Simulation summary

Ag₂CdGeTe₄(112) surface [I-4, no. 82], terminated by 3 Te over Ag₂CdGe, from the bulk band edges; r2SCAN+rVV10; ionization potential 5.3 eV
FeAlF6 [R-3], (10-14) surface, ending in F over F and FeAlF2, from the bulk band edges; HSE06; CBM depth below vacuum 7.5 eV
CuAu-type InGaAs₂, Be-vacancy pair (Be_Ga–Va_As), modeled as an ordered alloy; HSE06 (remark: shallow levels aren't counted); max. stable charge state 2 e; lowest stable charge state 0 e
Y₂ScN₃(101) surface [Immm, no. 71], terminated by YN over ScN; r2SCAN; surface energy 1.6 J/m^2